DFT results

We ran r²SCAN+rVV10 on KN3 (space group C2/m) and found that its minimum optical phonon frequency at q = 0 is 144 1/cm and its maximum phonon frequency ω_max at Γ (with NAC) is 2231 1/cm.
We ran r²SCAN+rVV10 on Rb2HgF4 (space group I4/mmm) and found that its minimum optical phonon frequency at q = 0 is -17 1/cm and its maximum phonon frequency ω_max at Γ (with NAC) is 443 1/cm.
When TlBi(IO3)4 (space group P2_12_12) is calculated with r²SCAN+rVV10, the minimum optical phonon frequency at q = 0 is 30 1/cm, the maximum phonon frequency ω_max at Γ (with NAC) is 798 1/cm and the lowest principal value of static ε_r is 14.50.
When BeP2O6 (space group C222_1) is calculated with r²SCAN+rVV10, the minimum optical phonon frequency at q = 0 is 24 1/cm and the maximum phonon frequency ω_max at Γ (with NAC) is 1364 1/cm.
We ran r²SCAN+rVV10 on Sn2TeI2 (space group R-3m) and found that its minimum optical phonon frequency at q = 0 is 40 1/cm, its maximum phonon frequency ω_max at Γ (with NAC) is 144 1/cm and its average polar-mode frequency ⟨ω⟩ is 41 1/cm.
When K2MgSe2 (space group Ibam) is calculated with r²SCAN+rVV10, the minimum optical phonon frequency at q = 0 is 64 1/cm and the maximum phonon frequency ω_max at Γ (with NAC) is 349 1/cm.
We ran r²SCAN+rVV10 on Na2GeBr4 (space group Fmm2) and found that its minimum optical phonon frequency at q = 0 is 42 1/cm, its maximum phonon frequency ω_max at Γ (with NAC) is 224 1/cm and its average polar-mode frequency ⟨ω⟩ is 93 1/cm.
We ran r²SCAN+rVV10 on CaBeSi2 (space group Cmcm) and found that its minimum optical phonon frequency at q = 0 is -113 1/cm and its frequency of the highest optical mode at q = 0 neglecting LO–TO splitting is 500 1/cm.
We ran r²SCAN+rVV10 on K2TlCl3 (space group P4/mmm) and found that its minimum optical phonon frequency at q = 0 is 26 1/cm and its maximum phonon frequency ω_max at Γ (with NAC) is 206 1/cm.
We ran r²SCAN+rVV10 on TlTaBr5Cl3 (space group P1) and found that its minimum optical phonon frequency at q = 0 is 22 1/cm and its maximum phonon frequency ω_max at Γ (with NAC) is 376 1/cm.
When SbSeBr (space group Pnma) is calculated with r²SCAN+rVV10, the minimum optical phonon frequency at q = 0 is 22 1/cm, the maximum phonon frequency ω_max at Γ (with NAC) is 225 1/cm and the average polar-mode frequency ⟨ω⟩ is 42 1/cm.
When BiOBr2 (space group C2/m) is calculated with r²SCAN+D4, the minimum optical phonon frequency at q = 0 is 25 1/cm and the maximum phonon frequency ω_max at Γ (with NAC) is 522 1/cm.
When K2CuBAs2 (space group C2/m) is calculated with r²SCAN+rVV10, the minimum optical phonon frequency at q = 0 is -26 1/cm and the maximum phonon frequency ω_max at Γ (with NAC) is 1020 1/cm.
We ran r²SCAN+rVV10 on K3AuSe2 (space group R-3c) and found that its minimum optical phonon frequency at q = 0 is 48 1/cm and its maximum phonon frequency ω_max at Γ (with NAC) is 252 1/cm.
We ran r²SCAN+rVV10 on spinel Lu2MgSe4 and found that its minimum optical phonon frequency at q = 0 is 45 1/cm and its highest vibrational frequency is 296 1/cm.
We ran r²SCAN+rVV10 on TlIBrF (space group P21/m) and found that its minimum optical phonon frequency at q = 0 is 22 1/cm and its maximum phonon frequency ω_max at Γ (with NAC) is 372 1/cm.
We ran r²SCAN+rVV10 on CsZn2Cl5 (space group P31m) and found that its minimum optical phonon frequency at q = 0 is 46 1/cm and its maximum phonon frequency ω_max at Γ (with NAC) is 369 1/cm.
We ran r²SCAN+rVV10 on I-Cu2WS4 (space group I-42m) and found that its minimum optical phonon frequency at q = 0 is 98 1/cm and its maximum phonon frequency ω_max at Γ (with NAC) is 462 1/cm.
We ran r²SCAN+rVV10 on KP2 (space group Cmcm) and found that its minimum optical phonon frequency at q = 0 is -51 1/cm and its frequency of the highest optical mode at q = 0 neglecting LO–TO splitting is 541 1/cm.
When 4H-PbI2 is calculated with r²SCAN+rVV10, the minimum optical phonon frequency at q = 0 is 15 1/cm, the maximum phonon frequency ω_max at Γ (with NAC) is 127 1/cm and the lowest principal value of static ε_r is 5.62.
When CsNaPdP2 (space group C2/m) is calculated with r²SCAN+rVV10, the minimum optical phonon frequency at q = 0 is 27 1/cm and the maximum phonon frequency ω_max at Γ (with NAC) is 527 1/cm.
We ran r²SCAN+rVV10 on BaCuScTe3 (space group Cmcm) and found that its minimum optical phonon frequency at q = 0 is 45 1/cm and its maximum phonon frequency ω_max at Γ (with NAC) is 229 1/cm.
We ran r²SCAN+rVV10 on tetragonal BiOI and found that its minimum optical phonon frequency at q = 0 is 46 1/cm, its maximum phonon frequency ω_max at Γ (with NAC) is 497 1/cm and its average polar-mode frequency ⟨ω⟩ is 51 1/cm.
When Na4CdAs2 (space group R-3m) is calculated with r²SCAN+rVV10, the minimum optical phonon frequency at q = 0 is 37 1/cm and the maximum phonon frequency ω_max at Γ (with NAC) is 282 1/cm.
When K2S3 (space group Cmc2_1) is calculated with r²SCAN+rVV10, the minimum optical phonon frequency at q = 0 is 64 1/cm, the maximum phonon frequency ω_max at Γ (with NAC) is 468 1/cm and the average polar-mode frequency ⟨ω⟩ is 125 1/cm.
When GaI (space group Cmcm) is calculated with r²SCAN+rVV10, the minimum optical phonon frequency at q = 0 is 14 1/cm and the maximum phonon frequency ω_max at Γ (with NAC) is 130 1/cm.
When BiC2O3 (space group C2/m) is calculated with r²SCAN+rVV10, the minimum optical phonon frequency at q = 0 is 51 1/cm and the maximum phonon frequency ω_max at Γ (with NAC) is 1812 1/cm.
When KGeBr3 (space group R3c) is calculated with r²SCAN+rVV10, the minimum optical phonon frequency at q = 0 is 35 1/cm, the maximum phonon frequency ω_max at Γ (with NAC) is 214 1/cm and the average polar-mode frequency ⟨ω⟩ is 69 1/cm.
We ran r²SCAN+D4 on paratellurite (TeO2) and found that its minimum optical phonon frequency at q = 0 is 58 1/cm, its maximum phonon frequency ω_max at Γ (with NAC) is 802 1/cm and its lowest principal value of static ε_r is 20.29.
We ran r²SCAN+rVV10 on Tl2GeI4 (space group P21212) and found that its minimum optical phonon frequency at q = 0 is 19 1/cm and its maximum phonon frequency ω_max at Γ (with NAC) is 155 1/cm.
When PbLaCuS3 (space group Cmcm) is calculated with r²SCAN+rVV10, the minimum optical phonon frequency at q = 0 is 2 1/cm and the maximum phonon frequency ω_max at Γ (with NAC) is 296 1/cm.
We ran r²SCAN+rVV10 on Ge3TeI2Br2 (space group P-3m1) and found that its minimum optical phonon frequency at q = 0 is -68 1/cm and its maximum phonon frequency ω_max at Γ (with NAC) is 197 1/cm.